{"formula": "Sc4As3", "sg": "I-43d", "xc": "r2SCAN", "ΔH_f [eV per atom]": -1.35}
{"formula": "Li3Zr3TiNi4In3Pb", "sg": "Cm", "case": "temperature: 300, bands: hse06, carriers: electrons, doping: 19", "xc": "perturbation theory (r²SCAN)", "high-frequency dielectric constant used as input to AMSET": 23.2}
{"formula": "Tl4BaSe7", "sg": "Pmn2_1", "xc": "r²SCAN+rVV10", "calculated density [g/cm³]": 6.87, "energy relative to competing phases [meV per atom]": 83, "E_coh [eV per atom]": 3.13}
{"formula": "TeSeO4", "sg": "Pnma", "xc": "HSE06", "total magnetic moment per atom [μB/atom]": 0.00}
{"formula": "Ag2SnCl6", "sg": "P-31m", "xc": "r²SCAN+rVV10", "mean atomic volume [Å3/atom]": 23.6}
{"formula": "Ga2SnSe3", "sg": "P3m1", "xc": "r²SCAN+rVV10", "elastic shear modulus [GPa]": 15, "Young modulus [GPa]": 38}
{"formula": "monoclinic WO3(010) slab", "sg": "P2_1/c", "xc": "r2SCAN", "surface energy [J m⁻²]": 0.62}
{"formula": "AgGaSi2P4", "sg": "I-4", "case": "temperature: 300, grain: 50", "xc": "Boltzmann equation in r²SCAN", "orientation-averaged phonon thermal conductivity at room temperature from r²SCAN Boltzmann transport calculations [W/m-K]": 16.19, "smallest principal value of the lattice thermal conductivity tensor at room temperature from the Boltzmann transport equation with r²SCAN [W/m-K]": 14.37, "κ_L,max/κ_L,min at room temperature (r2SCAN, BTE)": 1.19, "average phonon broadening relative to mode frequency at room temperature from the BTE with the r2SCAN functional [%]": 0.77, "off-diagonal share of the lattice thermal conductivity at room temperature from r2SCAN Boltzmann transport [%]": 0.48, "direction-averaged κ_L (r2SCAN, 300 K, 50 nm grains) [W/m-K]": 3.8}
{"formula": "Ca4AcIr", "sg": "I4/m", "xc": "r2SCAN", "calculated density [g/cm³]": 4.09, "energy relative to competing phases [meV per atom]": 5, "E_coh [eV per atom]": 3.44, "DOS at the Fermi level [per eV per atom]": 0.59}
{"formula": "MgBe2Al2N4", "sg": "P-3m1", "xc": "G0W0 from r²SCAN", "calculated smallest direct gap from G0W0 with spin-orbit coupling [eV]": 4.89, "calculated difference between the direct and fundamental band gaps (G0W0+SOC) [eV]": 0.08}
{"formula": "Sc5Se4", "sg": "R-3m", "xc": "PBEsol", "calculated band-gap energy [eV]": 0.00}
{"formula": "spinel CoFe2S4", "sg": "Fd-3m", "xc": "r2SCAN", "mean atomic volume [Å3/atom]": 16.9}